Computed values

cristobalite-type germanium dioxide (P4_12_12) was studied in DFT (r2SCAN), where its mh* (harmonic average over directions) equals 2.639 m_e.
Pb3S2Te (P6_3mc) was studied in DFT (PBEsol), where its mh* (harmonic average over directions) equals 0.441 m_e.
C11H20N2O3 (P1) (at 4 GPa) was studied in HSE06+D3(BJ) (remark: doubtful), where its mh* (harmonic average over directions) equals 3.135 m_e.
BaBi2O7Sc2 (R32) was studied in DFT (PBEsol), where its mh* (harmonic average over directions) equals 2.717 m_e.
MgO6Sn3Zn2 (Cmm2) was studied in SG4, where its mh* (harmonic average over directions) equals 0.712 m_e.
As2BaLi4 (R-3m) was studied in WC, where its mh* (harmonic average over directions) equals 0.372 m_e.
Within rSCAN, CuF6Rb (R-3m) (in the RbAgF6 lattice) is found to have a mh* (harmonic average over directions) of 5.569 m_e.
Within DFT (PBEsol), tetragonal zinc phosphide (remark: doubtful: the gap is so narrow that the bands may be inverted) is found to have a mh* (harmonic average over directions) of 0.201 m_e.
O6ScTaZr (P4_2nm) was studied in DFT (PBEsol), where its mh* (harmonic average over directions) equals 2.034 m_e.
Within DFT (PBEsol), As3Ga4In4P5 (Pmm2) is found to have a mh* (harmonic average over directions) of 0.093 m_e.
Within DFT (PBEsol), Ba3Ge2O6Sr (P-3m1) is found to have a mh* (harmonic average over directions) of 1.001 m_e.
HInS (Pm) was studied in r2SCAN+D4, where its mh* (harmonic average over directions) equals 2.543 m_e.
Within DFT (PBEsol), Ba2GeSe4 (P2_1/m) is found to have a mh* (harmonic average over directions) of 0.355 m_e.
Within TM, AlSbSe (P2_1/m) is found to have a mh* (harmonic average over directions) of 0.870 m_e.
Within DFT (PBEsol), La2SiO5 (C2/c) (+1.5% biaxial strain in the (001) plane) is found to have a mh* (harmonic average over directions) of 2.136 m_e, a strain energy Es of 3.358 meV per atom and a mean in-plane normal stress in the tension-positive convention of 2.246 GPa.
Within WC, Al2S3 (Imm2) is found to have a mh* (harmonic average over directions) of 1.107 m_e.